Crystal  System  Method  Remark  Result
the gas-phase protolysis Ru(dmpd)2 + N2H4 → Ru(NH2NH)(dmpd) + Hdmpd  Hdmpd: 2,4-dimethyl-1,3-pentadiene, dmpd: 2,4-dimethylpentadienyl  ωB97X-D3(BJ)  -  298 K reaction entropy at 1 bar 69.5 J/(mol K); ΣZPE(products) − ΣZPE(reactants) -6.5 kJ mol⁻¹
vapor-phase conversion of Rh(CH3)3F3 and Al(CH3)3 into Rh(CH3)4F2 and Al(CH3)2F by exchange of ligands  -  ωB97X-D3(BJ)  a species has a lower, rearranged form  298 K reaction entropy at 1 bar -16.6 J/(mol K); ΣZPE(products) − ΣZPE(reactants) 14.2 kJ mol⁻¹
formation of GeH3 and OH from GeH4 and a free O atom via gas-phase abstraction  -  ωB97X-D3(BJ)  -  298 K reaction entropy at 1 bar 35.1 J/(mol K); ΣZPE(products) − ΣZPE(reactants) -3.3 kJ mol⁻¹
gas-phase reaction MoCl5 + Si(CH3)(OSiH3)3 → Mo(CH3)Cl4 + SiCl(OSiH3)3  second reactant: a molecular model of a methyl; surface modeled: a low-k organosilicate  ωB97X-D3(BJ)  -  298 K reaction entropy at 1 bar 21.8 J/(mol K)
the gas-phase ligand exchange WHCl4 + SiH4 → WH2Cl3 + SiH3Cl  -  ωB97X-D3(BJ)  a structure keeps a stray imaginary mode  298 K reaction entropy at 1 bar 27.2 J/(mol K); ΣZPE(products) − ΣZPE(reactants) 0.5 kJ mol⁻¹
the gas-phase insertion SiH(CH3)3 + SiHCl → CH3SiH(CH3)SiHClCH3  -  ωB97X-D3(BJ)  -  298 K reaction entropy at 1 bar -153.1 J/(mol K); ΣZPE(products) − ΣZPE(reactants) 10.5 kJ mol⁻¹
protolysis reaction Sn(CH3)4(g) + CH3C(O)OH(g) → Sn(CH3C(O)O)(CH3)3(g) + CH4(g)  -  ωB97X-D3(BJ)  -  298 K reaction entropy at 1 bar -18.1 J/(mol K); ΣZPE(products) − ΣZPE(reactants) -3.1 kJ mol⁻¹
the gas-phase ligand exchange Cu(P(CH3)3)Cp + AlCl3 → Cu(P(CH3)3)Cl + AlCpCl2  -  ωB97X-D3(BJ)  -  298 K reaction entropy at 1 bar 7.3 J/(mol K); ΣZPE(products) − ΣZPE(reactants) 3.7 kJ mol⁻¹
vapor-phase conversion of Al(CH3)2Cl and GeH4 into AlH(CH3)Cl and GeH3CH3 by exchange of ligands  -  ωB97X-D3(BJ)  -  298 K reaction entropy at 1 bar 10.2 J/(mol K); ΣZPE(products) − ΣZPE(reactants) 2.6 kJ mol⁻¹
gas-phase protolysis WH2Cp2 + CH3C(O)OH → WH(CH3C(O)O)Cp2 + H2  -  ωB97X-D3(BJ)  -  298 K reaction entropy at 1 bar -54.1 J/(mol K); ΣZPE(products) − ΣZPE(reactants) -19.7 kJ mol⁻¹
protolytic elimination of HBr from MoBr4 + HCl to form MoBr3Cl in the gas phase  -  ωB97X-D3(BJ)  -  298 K reaction entropy at 1 bar 15.5 J/(mol K); ΣZPE(products) − ΣZPE(reactants) -0.7 kJ mol⁻¹
gas-phase abstraction Ru(η4-C4H6)(η6-C6H5Et) + Br → Ru(cyclo[C(CHCH3)CHCHCHCHCH])(CH2CHCHCH2) + HBr  PhEt: ethylbenzene  ωB97X-D3(BJ)  -  298 K reaction entropy at 1 bar 29.7 J/(mol K); ΣZPE(products) − ΣZPE(reactants) -20.9 kJ mol⁻¹
gas-phase protolysis Cu(P(CH3)3)(acac) + HCl → Cu(P(CH3)3)Cl + Hacac  Hacac: acetylacetone (enol), acac: acetylacetonate  ωB97X-D3(BJ)  -  298 K reaction entropy at 1 bar 17.2 J/(mol K); ΣZPE(products) − ΣZPE(reactants) 13.9 kJ mol⁻¹
vapor-phase conversion of Sn(CH3)4 and Zn(C2H5)2 into Sn(C2H5)(CH3)3 and Zn(C2H5)(CH3) by exchange of ligands  -  ωB97X-D3(BJ)  -  298 K reaction entropy at 1 bar 21.0 J/(mol K); ΣZPE(products) − ΣZPE(reactants) -0.7 kJ mol⁻¹
the gas-phase reaction LaCp3 → LaCp2 + Cp  -  PBE0-D3(BJ)  not checked against measurements  entropy of reaction, ΔS_rxn (T = 298 K, P = 1 bar) 226 J/(mol K)
the gas-phase oxygen transfer Mo(EtCp)2 + N2O → MoO(EtCp)2 + N2  -  ωB97X-D3(BJ)  -  298 K reaction entropy at 1 bar -12.0 J/(mol K); ΣZPE(products) − ΣZPE(reactants) -1.3 kJ mol⁻¹